DFT results

Crystal  Symmetry  System  Theory  Remark  Result
In3GaSe2S2  R3m  -1.5% biaxial strain in the (0001) plane  PET-OMat-S+D3(BJ) (machine-learned potential)  -  energy relative to the unstrained cell 3.378 meV/atom; mean in-plane stress, positive in tension -1.448 GPa
Cd5ZnS3Se3  P3m1  -1% biaxial strain in the (0001) plane  PET-OMat-S (machine-learned potential)  -  energy relative to the unstrained cell 1.390 meV/atom; mean in-plane stress, positive in tension -0.836 GPa
PdNiGeSi  Pm  +1.5% biaxial strain in the (001) plane  PET-OMat-S (machine-learned potential)  -  energy relative to the unstrained cell 3.508 meV/atom; mean in-plane stress, positive in tension 2.578 GPa
TaSi5C6  P3m1  +2% biaxial strain in the (0001) plane  PBE  doubtful  energy relative to the unstrained cell 13.02 meV/atom
ZnSnPAs  I212121  -1% biaxial strain in the (001) plane  PET-MAD-S 1.6 (machine-learned potential)  -  energy relative to the unstrained cell 1.264 meV/atom; mean in-plane stress, positive in tension -0.897 GPa
TiIrSi2  P21/m  +2% biaxial strain in the (001) plane, other dimensions held  PET-MAD-S 1.6 (machine-learned potential)  -  energy relative to the unstrained cell 12.82 meV/atom; mean in-plane stress, positive in tension 6.919 GPa
A7 Sb  -  +1% uniaxial strain along [11-20]  PBEsol  -  energy relative to the unstrained cell 0.542 meV/atom; uniaxial stress, positive in tension 0.602 GPa
monoclinic WO3  P21/c  +1% biaxial strain in the (001) plane  PBEsol  -  energy relative to the unstrained cell 0.688 meV/atom; mean in-plane stress, positive in tension 1.104 GPa
CSi5N8  I-4  -1.5% uniaxial strain along [001]  PET-OMat-S (machine-learned potential)  -  energy relative to the unstrained cell 2.101 meV/atom; uniaxial stress, positive in tension -4.895 GPa
In6AlAs4Sb3  Imm2  +0.5% biaxial strain in the (001) plane  LDA  -  energy relative to the unstrained cell 0.316 meV/atom; mean in-plane stress, positive in tension 0.357 GPa
InGa4Sb5  R3m  +2% biaxial strain in the (0001) plane  r2SCAN  -  energy relative to the unstrained cell 7.767 meV/atom; mean in-plane stress, positive in tension 2.064 GPa
Cs2Ni2Cl3I3  Cm  +1% uniaxial strain along [001]  CHGNet 0.3.0+D3(BJ) (machine-learned potential)  doubtful  energy relative to the unstrained cell 0.239 meV/atom; uniaxial stress, positive in tension 0.241 GPa
Pt4TiSi3  Pm  -0.8% biaxial strain in the (010) plane  MACE-MPA-0 (machine-learned potential)  -  energy relative to the unstrained cell 0.498 meV/atom; mean in-plane stress, positive in tension -0.640 GPa
cubic Sb2Pb2O7  -  +1% uniaxial strain along [110]  PET-OMAD-S (machine-learned potential)  -  energy relative to the unstrained cell 0.749 meV/atom; uniaxial stress, positive in tension 1.682 GPa
Cu6Hg3As4S12  R3  -3% uniaxial strain along [0001], other dimensions held  PBEsol  doubtful  energy relative to the unstrained cell 6.170 meV/atom
WMoSe4  -  sheet, +0.5% biaxial strain in its plane  MACE-MPA-0 (machine-learned potential)  -  energy relative to the unstrained cell 0.758 meV/atom; mean in-plane stress, positive in tension 0.754 N/m